DFT results

Crystal  Space group  Functional  Result
NiFeO(PO$_4$)  Pnma  r2SCAN+U  minimum phosphorus–oxygen bond distance d$_{min}$ 1.52 Å; minimum iron–oxygen bond distance d$_{min}$ 1.89 Å; minimum nickel–oxygen bond distance d$_{min}$ 2.04 Å
CuTaNbS$_4$  P3m1  r2SCAN+rVV10  minimum copper–sulfur bond distance d$_{min}$ 2.18 Å; minimum tantalum–sulfur bond distance d$_{min}$ 2.45 Å; minimum niobium–sulfur bond distance d$_{min}$ 2.46 Å
Ba$_2$Au  C2/m  r2SCAN+rVV10  minimum barium–gold bond distance d$_{min}$ 3.31 Å
β-hafnium oxyphosphate  -  r2SCAN meta-GGA  minimum phosphorus–oxygen bond distance d$_{min}$ 1.50 Å; minimum hafnium–oxygen bond distance d$_{min}$ 1.93 Å
Ba$_4$N$_2$F  R-3m  r2SCAN+rVV10  minimum barium–nitrogen bond distance d$_{min}$ 2.72 Å; minimum barium–fluorine bond distance d$_{min}$ 2.89 Å
Gd(OH)2I  P21/m  r2SCAN+rVV10  minimum oxygen–hydrogen bond distance d$_{min}$ 0.97 Å; minimum gadolinium–oxygen bond distance d$_{min}$ 2.35 Å; minimum hydrogen–iodine bond distance d$_{min}$ 2.85 Å
Sr$_2$GdO$_4$  Pbam  r2SCAN meta-GGA  minimum gadolinium–oxygen bond distance d$_{min}$ 2.19 Å; minimum strontium–oxygen bond distance d$_{min}$ 2.48 Å
Tl$_3$TcF$_7$  Cm  r2SCAN+rVV10  minimum technetium–fluorine bond distance d$_{min}$ 1.93 Å; minimum thallium–fluorine bond distance d$_{min}$ 2.35 Å
Bi$_2$FeO$_6$  P4$_2$/mnm  r2SCAN meta-GGA  minimum iron–oxygen bond distance d$_{min}$ 2.02 Å; minimum bismuth–oxygen bond distance d$_{min}$ 2.16 Å
Mn3V(PO4)6  R3  r2SCAN meta-GGA  minimum phosphorus–oxygen bond distance d$_{min}$ 1.52 Å; minimum vanadium–oxygen bond distance d$_{min}$ 1.83 Å; minimum manganese–oxygen bond distance d$_{min}$ 1.86 Å
Ba3Mo2O2(PO4)4  P-1  r2SCAN+U  minimum phosphorus–oxygen bond distance d$_{min}$ 1.52 Å; minimum molybdenum–oxygen bond distance d$_{min}$ 1.70 Å; minimum barium–oxygen bond distance d$_{min}$ 2.69 Å
NiAs-type palladium monotelluride  -  r2SCAN meta-GGA  minimum palladium–tellurium bond distance d$_{min}$ 2.81 Å
β-aluminium titanate  Cmcm  r2SCAN meta-GGA  minimum aluminum–oxygen bond distance d$_{min}$ 1.83 Å; minimum titanium–oxygen bond distance d$_{min}$ 1.83 Å
Ag2CO3  P21/m  r2SCAN meta-GGA  minimum carbon–oxygen bond distance d$_{min}$ 1.28 Å; minimum silver–oxygen bond distance d$_{min}$ 2.22 Å
Ba2SmNbO6  Fm-3m  r2SCAN meta-GGA  minimum niobium–oxygen bond distance d$_{min}$ 1.99 Å; minimum samarium–oxygen bond distance d$_{min}$ 2.29 Å; minimum barium–oxygen bond distance d$_{min}$ 3.03 Å
Y$_2$B$_3$C$_2$  Cmmm  r2SCAN meta-GGA  minimum boron–carbon bond distance d$_{min}$ 1.43 Å; minimum yttrium–carbon bond distance d$_{min}$ 2.53 Å